{"formula": "Ir2NbVO8", "sg": "Pmmm, No. 47", "case": "point defect N_O (next to 1 Ir and 2 Nb), 1 of 16 replaced", "xc": "r2SCAN", "density of states within about 0.4 eV of the Fermi level [states/eV per atom]": 0.387, "spin polarisation near the Fermi level [%]": 23.69, "net spin moment of the cell [μB]": 1.314, "largest spin moment on one atom [μB]": 0.870}
{"formula": "In2PSb", "sg": "P3m1", "case": "(11-20) surface, 6.7 Å film", "xc": "HSE06", "theoretical smallest direct gap [eV]": 1.699}
{"formula": "WMo3Si8", "sg": "C2/m, No. 12", "case": "neutral point defect Vac_Si (site 2 of 4), 36-atom supercell, referenced to the pure elements", "xc": "r2SCAN", "formation energy [eV]": 3.0}
{"formula": "CsSbO2", "sg": "C2/c, No. 15", "xc": "PBEsol", "shortest distance between two atoms [Å]": 1.987}
{"formula": "AlNbO4", "sg": "Cmmm", "case": "(010) surface, 13.2 Å film", "xc": "PBE", "surface energy [J/m²]": 0.3}
{"formula": "Sn4SeS7", "sg": "P3m1, No. 156", "xc": "r2SCAN+D3(BJ)", "volume [Å³ per atom]": 23}
{"formula": "tetragonal caesium bifluoride", "case": "neutral point defect Vac_Cs, 32 atoms per supercell", "xc": "PBEsol+D3", "net spin moment of the cell [μB]": 0.913, "largest spin moment on one atom [μB]": 0.051}
{"formula": "(11-20) WMoC surface", "sg": "P3m1, No. 156", "case": "4.6 Å slab", "xc": "PET-MAD-S 1.6 (machine-learned potential)", "surface energy [J/m²]": 3.4}
{"formula": "Hf2CN", "sg": "R-3m, No. 166", "case": "point defect Ti_Hf, 25% Ti doping", "xc": "LDA", "density of states within about 0.4 eV of the Fermi level [states/eV per atom]": 0.259}
{"formula": "WMo3S5Se3", "sg": "Pm, No. 6", "case": "point defect Cl_Se (next to 3 Mo), 1 of 6 replaced", "xc": "PET-OMat-S+D3(BJ) (machine-learned potential)", "substitution energy [eV]": 0.0}
{"formula": "TiW6", "sg": "C2/m, No. 12", "xc": "SevenNet-l3i5 (machine-learned potential)", "volume [Å³ per atom]": 16}
{"formula": "anatase-type ZrO2", "sg": "I41/amd", "case": "neutral Zr vacancy, 30-atom cell", "xc": "LAK", "net spin moment of the cell [μB]": 4, "largest spin moment on one atom [μB]": 0.631}